Calculated properties

Q: What does RPBE//r2SCAN+rVV10 give for the reaction GaCl* + 2 F* → Ga vacancy + GaF2Cl(g) at a top Ga atom (originally bonded to 6 F) on GaF3(01-12) at its sixfold site (2.01 nm² cell) (remark: not checked against measurements)?
A: The desorption energy of the etch product is 1.78 eV.

Q: What does ωB97M-V//r2SCAN+rVV10 give for the reaction Sn(hfac)2* + 2 F* → Sn vacancy + SnF2(hfac)2(g) at a top Sn atom (originally bonded to 5 O and 1 F) on fluorinated rutile SnO2(110) surface with F coverage of 9.3 nm⁻² (1.29 nm² cell) (remark: not checked against measurements; a state may be metastable; crowded by its periodic images; sensitive to the slab's thickness)?
A: The desorption energy of the etch product is 3.17 eV.

Task: estimate the HSE06-D3(BJ)//r2SCAN+rVV10 result for the reaction AlBr3* → Al vacancy + AlBr3(g) at a top Al atom (originally bonded to 3 O and 3 F) on fluorinated alpha-Al2O3(0001), 15.3 F/nm² (1.37 nm² cell) (remark: not checked against measurements).
Answer: desorption energy of the etch product 1.20 eV

Task: estimate the HSE06-D3(BJ)//r2SCAN+rVV10 result for the reaction Hf(py)2* + 4 F* → HfF4(py)2(g) (py = pyridine) at the added Hf atom (originally bonded to 6 F) on HfF4(100) with one added HfF4 unit (1.52 nm² cell) (remark: not checked against measurements).
Answer: desorption energy of the etch product 2.84 eV